a-SiO2 surface at a coverage of 4.1 OH/nm², band of the bend of OH bonded to Si (mixed with the Si-O stretch of OH bonded to Si; the higher in wavenumber of 2 such; one mode per cell) at the reacting site before the step O-H* + O-SiCl3* → (O)2SiCl2* + HCl (earlier: SiCl4 binds at O-H and loses Cl as HCl), 1.5 nm² per periodic cell | r²SCAN+rVV10 (remark: such values missed their lab check in r2SCAN+rVV10; one small patch, and a learned potential made the glass) | ν̃_harm: 1065 cm⁻¹